{"compound": "otherwise H-covered Si(110)", "system": "reaction C2H2(g) → C2H2* (addition to dangling bonds; one C atom bonds to each site) at two top atoms that surface each other across a trough (bare Ge and bare Ge), 1.25 nm² cell", "method": "r2SCAN+rVV10", "zero-point energy correction to the activation energy from the adsorbed state [eV]": -0.02, "zero-point energy correction to the transition-state energy relative to the separated reactants [eV]": -0.01, "zero-point energy correction to the adsorption energy before reaction [eV]": 0.01, "ZPE contribution to the overall reaction energy, from the separated reactants to the product [eV]": 0.13}
{"compound": "capture of a free electron by vapor-phase C₂F₃I with dissociation to CFI⁻ + CF₂", "system": "parent molecule: trifluoroiodoethylene", "method": "PBE0-D3(BJ)//ωB97X-D3(BJ)", "remark": "not checked against measurements", "0 K thermochemical limit for the reaction [eV]": 2.32}
{"compound": "indium- and lanthanum-codoped wurtzite AlN, with 4.17% and 4.17% of cation sites occupied, respectively", "system": "zero stress, one Al₄₄In₂La₂N₄₈ special quasirandom structure (SQS), single-domain", "method": "hybrid DFT (HSE06)", "remark": "the same calculation in r2SCAN+rVV10 missed its lab check", "piezoelectric strain coefficient d33 [pm/V]": 5.7, "piezoelectric strain coefficient d31 [pm/V]": -2.5, "piezoelectric strain coefficient d15 [pm/V]": -3.8, "thin-film piezoelectric coefficient d33,f along c, substrate-clamped [pm/V]": 4.21}
{"compound": "dissociation of adsorbed SiI into adsorbed I and Si on the Ni-terminated δ-Ni₂Si(100) surface (lattice parameters b < a < c)", "method": "harmonic transition-state theory on r2SCAN+rVV10//rev-vdW-DF2", "remark": "the same calculation in rev-vdW-DF2 missed its lab check on barriers; a bond is so stretched that an adsorbate may be little more than its pieces", "log10 kf(200 °C) in s⁻¹": 10.6, "log10 kf(300 °C) in s⁻¹": 10.9, "log10 kf(400 °C) in s⁻¹": 11.1}
{"compound": "interstitial Na solute atom in hydrogen-containing amorphous silicon nitride (SiN:H, 20% H)", "system": "net charge +1, Fermi energy at midgap, cell average over ground-state sites", "method": "PBEsol on r2SCAN geometries", "remark": "not checked against measurements; the glass is a bond-switching model; the guest binds to a flaw of the glass in some cells", "formation energy with μ_Na = E(bulk Na) [eV]": -1.01, "solution energy relative to a free Na atom [eV]": -2.17}
{"compound": "gas-phase reaction Si(vinyl)4 → SiH(vinyl)3 + C2H2", "method": "ωB97M-V//PBE0-D3(BJ)", "remark": "not checked against measurements", "one-step activation enthalpy at 298 K [kJ mol⁻¹]": 371.3, "Gibbs activation energy of the one-step reaction at 298 K and 1 bar [kJ mol⁻¹]": 371, "Gibbs activation energy of the one-step reaction at 500 K and 1 bar [kJ mol⁻¹]": 370, "Gibbs activation energy of the one-step reaction at 700 K and 1 bar [kJ mol⁻¹]": 369}
{"compound": "isolated Al adatom at a close-packed step edge of Mo(110)", "method": "transition-state theory on PBEsol with r2SCAN+rVV10's prefactor", "remark": "the same calculation in r2SCAN+rVV10 missed its lab check on barriers; the prefactor is assumed, and may be tenfold off", "kex,down per path (T = 25 °C) [s⁻¹]": 6.1e-06, "kex,down per path (T = 100 °C) [s⁻¹]": 0.024, "kex,down per path (T = 250 °C) [s⁻¹]": 290, "kex,down per path (T = 400 °C) [s⁻¹]": 54000}
{"compound": "t-HfO₂", "system": "Hf-site Zr", "method": "hybrid DFT (HSE06)", "remark": "this charge state isn't settled", "nearest-neighbor Zr-O distance (charge state +2) [Å]": 2.01, "Zr displacement from the ideal lattice site, charge state +2 [Å]": 0.30, "nearest-neighbor Zr-O distance (charge state 0) [Å]": 2.06, "Zr displacement from the ideal lattice site, charge state 0 [Å]": 0.01, "nearest-neighbor Zr-O distance (charge state -4) [Å]": 2.20, "Zr displacement from the ideal lattice site, charge state -4 [Å]": 0.41}